Simulation summary

[r2SCAN+rVV10] La2Si2O7 in the amorphous state, reaction Si-O + H2 → Si-H + H-O of one molecule with one Si-O bond, at a representative 1.61 Å Si–O bond, with the attacked Si coordinated by 4 O, and the leaving O by 1 Si and 2 La at 100° and 143° to that bond (remark: a learned potential made the glass; other bonds change too; the attacked bond doesn't fully break): reaction-energy zero-point correction ΔZPE (free gas and pristine glass as reference) = 0.22 eV
[r2SCAN+rVV10] bare TiN(111) with Ti as the outermost layer, etch step O2(g) → 2 O (each on 3 Ti) (O2 breaking its O-O bond), surface area of 0.93 nm² per cell (remark: its electronic state is in doubt; r2SCAN+rVV10's magnetism here may be an artefact): ZPE correction to the reaction energy (separated reactants → product) = 0.05 eV